DFT results

PET-MAD-S 1.6 (machine-learned potential) gives the point defect In_Mo in Mo₂GaC MAX phase in P6₃/mmc, No. 194 (1 in 16) a substitution energy of 1.69 eV.